Computed values

r2SCAN gives Ga2TeSe2 in I41md an electronic permittivity by r2SCAN of 6.26.
r2SCAN predicts that chalcopyrite ZnSiP₂ in I-42d, tetragonal has an electronic permittivity by r2SCAN of 9.49. Experimentally, it has an electronic permittivity of 9.68 (along c, 300 K, infrared reflectivity).
r2SCAN predicts that Bi1 O6 P1 Zn2 in Pnma, orthorhombic has an electronic permittivity by r2SCAN of 3.81.
r2SCAN predicts that LiNbO3-type ZnTiO₃ in R3c, rhombohedral has an electronic permittivity by r2SCAN of 5.52.
r2SCAN predicts that In2 O6 Te1 in P321, trigonal has an electronic permittivity by r2SCAN of 3.98.
r2SCAN gives ordered CdTe₀.₇₅Se₀.₂₅ in Pmm2, orthorhombic an electronic permittivity by r2SCAN of 7.32.
r2SCAN predicts that MgS in F-43m has an electronic permittivity by r2SCAN of 3.76. When MgS (rock-salt, Fm-3m) is measured, the electronic permittivity is 5.11.
r2SCAN predicts that Ge1 S3 Sn1 in P2₁/c, monoclinic has an electronic permittivity by r2SCAN of 7.18.
r2SCAN predicts that H1 P2 in C2/m, monoclinic has an electronic permittivity by r2SCAN of 6.66.
r2SCAN gives P2 Pt1 Si3 in P1, triclinic an electronic permittivity by r2SCAN of 16.28.
r2SCAN gives SrIn2O4 in Pnma an electronic permittivity by r2SCAN of 4.17.
r2SCAN predicts that monazite-type ThSiO₄ has an electronic permittivity by r2SCAN of 3.79.
r2SCAN predicts that stannite-type Cu₂CdSiTe₄ has an electronic permittivity by r2SCAN of 10.82.
r2SCAN predicts that B3 AlAs has an electronic permittivity by r2SCAN of 8.18. In the lab, AlAs (F-43m) shows an electronic permittivity of 8.18 (zincblende).
r2SCAN gives Ba1 Cd1 F1 Sb1 in P4/nmm, tetragonal an electronic permittivity by r2SCAN of 8.01.
r2SCAN predicts that O9 Ta3 Y1 in P2₁/m, monoclinic has an electronic permittivity by r2SCAN of 4.85.
r2SCAN predicts that Bi2 O5 Si1 in Cmc2₁, orthorhombic has an electronic permittivity by r2SCAN of 4.55.
r2SCAN gives CaGeO₃ wollastonite in P-1, triclinic an electronic permittivity by r2SCAN of 2.95.
r2SCAN gives carlfriesite (CaTe₃O₈) an electronic permittivity by r2SCAN of 4.49.
r2SCAN gives β-Sr₂SiO₄ an electronic permittivity by r2SCAN of 3.07.
r2SCAN predicts that Cu3 S1 Ta1 Te3 in R3m, rhombohedral has an electronic permittivity by r2SCAN of 8.18.
r2SCAN predicts that Cl2 F16 O8 Pb9 in R-3, rhombohedral has an electronic permittivity by r2SCAN of 3.02.
r2SCAN predicts that ordered Mg₀.₈Cd₀.₂Te in P3m1, trigonal has an electronic permittivity by r2SCAN of 5.37.
r2SCAN predicts that Ca1 Cs1 O3 Tl1 in Cmcm, orthorhombic has an electronic permittivity by r2SCAN of 4.01.